Simulation summary

According to r2SCAN+rVV10, the (100) surface of GaAlS3 [C2/m] has an E$_{vac}$ − E$_{VBM}$ (semilocal DFT) of 6.18 eV and an electron affinity (semilocal DFT) of 4.13 eV.
According to r2SCAN+rVV10, the (010) surface of TlInO$_{2}$Cl$_{2}$ [P2/c] has an E$_{vac}$ − E$_{VBM}$ (semilocal DFT) of 7.91 eV and an electron affinity (semilocal DFT) of 6.10 eV.
According to r2SCAN+rVV10, the (100) surface of CdBeO$_{2}$ [Pna2$_{1}$] has an E$_{vac}$ − E$_{VBM}$ (semilocal DFT) of 6.02 eV and an electron affinity (semilocal DFT) of 4.13 eV.
According to r2SCAN+rVV10, the (001) surface of UO$_{2}$(SO$_{4}$) [P-1] has an E$_{vac}$ − E$_{VBM}$ (semilocal DFT) of 9.10 eV and an electron affinity (semilocal DFT) of 6.75 eV.
At the r2SCAN+rVV10 level, the (102) surface of CuSiBS$_{4}$ [I-4] shows an E$_{vac}$ − E$_{VBM}$ (semilocal DFT) of 5.77 eV and an electron affinity (semilocal DFT) of 4.26 eV.
At the r2SCAN+rVV10 level, the (111) surface of half-Heusler TiIrAs [F-43m] shows an E$_{vac}$ − E$_{VBM}$ (semilocal DFT) of 4.70 eV and an electron affinity (semilocal DFT) of 3.52 eV.
According to r2SCAN+rVV10, the (0001) surface of ZrCl2 [R-3m] has an E$_{vac}$ − E$_{VBM}$ (semilocal DFT) of 4.11 eV and an electron affinity (semilocal DFT) of 3.12 eV.
According to r2SCAN+rVV10, the (010) surface of Al$_{4}$GeAs$_{2}$I$_{2}$ [C222$_{1}$] has an E$_{vac}$ − E$_{VBM}$ (semilocal DFT) of 4.74 eV and an electron affinity (semilocal DFT) of 3.04 eV.
At the r2SCAN+rVV10 level, the (0001) surface of ZrNBr [R-3m] shows an E$_{vac}$ − E$_{VBM}$ (semilocal DFT) of 6.42 eV and an electron affinity (semilocal DFT) of 4.68 eV.
At the r2SCAN+rVV10 level, the (010) surface of Si(BO$_{3}$)Cl [Cc] shows an E$_{vac}$ − E$_{VBM}$ (semilocal DFT) of 8.48 eV and an electron affinity (semilocal DFT) of 1.73 eV.
According to r2SCAN+rVV10, the (010) surface of NbO$_{2}$Br [Ama2] has an E$_{vac}$ − E$_{VBM}$ (semilocal DFT) of 7.42 eV and an electron affinity (semilocal DFT) of 5.52 eV.
According to r2SCAN+rVV10, the (001) surface of TlInCl$_{6}$ [C2] has an E$_{vac}$ − E$_{VBM}$ (semilocal DFT) of 8.36 eV and an electron affinity (semilocal DFT) of 5.55 eV.
Measurements on CdGeP2 (chalcopyrite, I-42d) find an electron affinity of 3.98 eV. At the r2SCAN+rVV10 level, the (110) surface of chalcopyrite CdGeP$_{2}$ shows an E$_{vac}$ − E$_{VBM}$ (semilocal DFT) of 5.36 eV and an electron affinity (semilocal DFT) of 4.06 eV.
According to r2SCAN+rVV10, the (010) surface of Rb$_{2}$Na$_{2}$In$_{2}$O$_{3}$ [P-1] has an E$_{vac}$ − E$_{VBM}$ (semilocal DFT) of 1.73 eV and an electron affinity (semilocal DFT) of 1.13 eV.
According to r2SCAN+rVV10, the (110) surface of pyrochlore-type Pd$_{2}$In$_{2}$O$_{7}$ has an E$_{vac}$ − E$_{VBM}$ (semilocal DFT) of 6.42 eV and an electron affinity (semilocal DFT) of 4.27 eV.
According to r2SCAN+rVV10, the (100) surface of HfZrO$_{2}$(TeO$_{3}$)$_{2}$ [P2$_{1}$] has an E$_{vac}$ − E$_{VBM}$ (semilocal DFT) of 5.91 eV and an electron affinity (semilocal DFT) of 1.87 eV.
At the r2SCAN+rVV10 level, the (01-12) surface of PbZnF$_{6}$ [R-3] shows an E$_{vac}$ − E$_{VBM}$ (semilocal DFT) of 10.43 eV and an electron affinity (semilocal DFT) of 8.05 eV.
At the r2SCAN+rVV10 level, the (001) surface of Tl$_{2}$Cu$_{2}$SiS$_{4}$ [Ibam] shows an E$_{vac}$ − E$_{VBM}$ (semilocal DFT) of 3.78 eV and an electron affinity (semilocal DFT) of 2.71 eV.
At the r2SCAN+rVV10 level, the (001) surface of TlBi(PO$_{4}$)$_{2}$ [I-4] shows an E$_{vac}$ − E$_{VBM}$ (semilocal DFT) of 7.73 eV and an electron affinity (semilocal DFT) of 6.11 eV.
At the r2SCAN+rVV10 level, the (001) surface of LaOI [P4/nmm] shows an E$_{vac}$ − E$_{VBM}$ (semilocal DFT) of 6.58 eV and an electron affinity (semilocal DFT) of 2.97 eV.
According to r2SCAN+rVV10, the (0001) surface of Cu$_{4}$TeI$_{2}$ [P-3m1] has an E$_{vac}$ − E$_{VBM}$ (semilocal DFT) of 3.86 eV and an electron affinity (semilocal DFT) of 2.98 eV.
According to r2SCAN+rVV10, the (110) surface of chalcopyrite ZnSiP2 [I-42d] has an E$_{vac}$ − E$_{VBM}$ (semilocal DFT) of 5.65 eV and an electron affinity (semilocal DFT) of 4.12 eV.
At the r2SCAN+rVV10 level, the (0001) surface of YSI [R-3m] shows an E$_{vac}$ − E$_{VBM}$ (semilocal DFT) of 6.18 eV and an electron affinity (semilocal DFT) of 3.51 eV.
As measured, PbTiO3 (P4mm) has an ionisation energy of 6.9 eV (valence band maximum relative to vacuum). At the r2SCAN+rVV10 level, the (100) surface of tetragonal PbTiO$_{3}$ shows an E$_{vac}$ − E$_{VBM}$ (semilocal DFT) of 5.38 eV and an electron affinity (semilocal DFT) of 3.34 eV.
According to r2SCAN+rVV10, the (100) surface of PbHf3Si4O16 [P-4m2] has an E$_{vac}$ − E$_{VBM}$ (semilocal DFT) of 8.24 eV and an electron affinity (semilocal DFT) of 5.80 eV.
According to r2SCAN+rVV10, the (001) surface of As$_{4}$XeKrO$_{6}$ [P1] has an E$_{vac}$ − E$_{VBM}$ (semilocal DFT) of 6.38 eV and an electron affinity (semilocal DFT) of 1.66 eV.
At the r2SCAN+rVV10 level, the (001) surface of InOCl [Pmmn] shows an E$_{vac}$ − E$_{VBM}$ (semilocal DFT) of 8.05 eV and an electron affinity (semilocal DFT) of 4.97 eV.
According to r2SCAN+rVV10, the (10-12) surface of BiInF8 [P6222] has an E$_{vac}$ − E$_{VBM}$ (semilocal DFT) of 10.20 eV and an electron affinity (semilocal DFT) of 7.74 eV.
At the r2SCAN+rVV10 level, the (001) surface of MgNiSb2F16 [P-1] shows an E$_{vac}$ − E$_{VBM}$ (semilocal DFT) of 11.13 eV and an electron affinity (semilocal DFT) of 9.50 eV.
According to r2SCAN+rVV10, the (100) surface of MgSnI$_{4}$ [C2/m] has an E$_{vac}$ − E$_{VBM}$ (semilocal DFT) of 5.63 eV and an electron affinity (semilocal DFT) of 3.32 eV.
According to r2SCAN+rVV10, the (100) surface of HgZn$_{2}$F$_{6}$ [Pnma] has an E$_{vac}$ − E$_{VBM}$ (semilocal DFT) of 7.76 eV and an electron affinity (semilocal DFT) of 5.29 eV.
According to r2SCAN+rVV10, the (11-20) surface of GaNbN$_{2}$ [R3m] has an E$_{vac}$ − E$_{VBM}$ (semilocal DFT) of 3.76 eV and an electron affinity (semilocal DFT) of 3.44 eV.